With PBEsol on HSE06 geometries, we obtain for the Ca–Hf complex (CaAl–HfAl) in wurtzite aluminium nitride (charge -1, spin 1/2, about C1 symmetry, nucleus: Al with 4 N at 1.81 to 1.90 Å, 3.29 Å from the atom with the most spin) a quadrupole coupling eQVzz/h of ²⁷Al of -3.68 MHz and a net spin on the atom (in its Voronoi cell) of 0.009 electrons.

Calculations on the N–vacancy complex (NO–VAl) in theta-aluminium oxide (C2/m) (charge +1, spin 1/2, on the Al site with 4 O at a mean 1.77 Å and the O site with 3 Al at a mean 1.83 Å, about C1 symmetry, nucleus: Al with 6 O at 1.85 to 2.00 Å, part of the defect, 2.73 Å from the atom with the most spin) with PBEsol on HSE06 geometries yield a quadrupole coupling eQVzz/h of ²⁷Al of 6.23 MHz and a net spin on the atom (in its Voronoi cell) of 0.000 electrons.